An O atom (neighbours Ga at 1.93 Å (which has 5 O), In at 2.13 Å (5 O), In at 2.14 Å (5 O); 2.8 Å from the defect) at an O vacancy (charge 0; the missing O was bonded to 2 In and 1 Ga; nearest metals Ga at 1.7 Å, In at 1.9 Å, In at 2.4 Å, In at 3.0 Å and Ga at 3.1 Å) in amorphous In-Ga-O with In:Ga = 2:1 (1 eV broadening, energy scale calibrated to ZnO's measured peak) was studied in r2SCAN with half a core hole (remark: such values missed their lab check; a learned potential made the glass), where its X-ray absorption peak energy E_p (O K edge, 5th of 5 peaks) equals 546.7 eV.
An O atom (neighbours Ga at 1.80 Å (which has 4 O), Ga at 1.82 Å (3 O); 2.64 Å from the defect) at an O vacancy (charge 0; the missing O was bonded to 1 In and 2 Ga; nearest metals Ga at 1.3 Å, Ga at 1.8 Å, In at 2.4 Å, Ga at 3.3 Å and Ga at 3.6 Å) in amorphous In-Ga-O with In:Ga = 1:5 (1 eV broadening, energy scale calibrated to ZnO's measured peak) was studied in r2SCAN with a full core hole (remark: such values missed their lab check; a learned potential made the glass), where its X-ray absorption peak energy E_p (O K edge, 5th of 5 peaks) equals 544.6 eV.
Within r2SCAN with a full core hole, an O atom (neighbours In at 2.08 Å (which has 6 O), In at 2.11 Å (6 O), In at 2.16 Å (5 O)) in amorphous In-Zn-O with In:Zn = 1:1 (defect-free, quenched sample 7, 1 eV broadening, energy scale calibrated to ZnO's measured peak) (remark: such values missed their lab check; a learned potential made the glass) is found to have a X-ray absorption peak energy E_p (O K edge, 5th of 5 peaks) of 545.2 eV.
Within r2SCAN with half a core hole, an O atom (neighbours Ga at 1.87 Å (which has 4 O), Ga at 1.88 Å (4 O), Zn at 1.93 Å (4 O); 2.53 Å from the defect) at an O vacancy (charge 0; the missing O was bonded to 2 Ga and 1 Zn; nearest metals Ga at 1.6 Å, Ga at 1.6 Å, Zn at 2.3 Å, Ga at 2.9 Å and Ga at 3.2 Å) in amorphous Ga-Zn oxide (Ga:Zn = 5:1) (1 eV broadening, energy scale calibrated to ZnO's measured peak) (remark: such values missed their lab check; a learned potential made the glass) is found to have a X-ray absorption peak energy E_p (O K edge, 5th of 5 peaks) of 545.0 eV.
An O atom (neighbours Zn at 1.90 Å (which has 4 O), Ga at 1.96 Å (6 O), In at 2.09 Å (6 O)) in amorphous InGaZnO4 of low density (5.53 g/cm³) (defect-free, quenched sample 7, 1 eV broadening, energy scale calibrated to ZnO's measured peak) was studied in LAK with a full core hole on r2SCAN geometries (remark: such values missed their lab check; a learned potential made the glass), where its X-ray absorption peak energy E_p (O K edge, 5th of 5 peaks) equals 545.9 eV.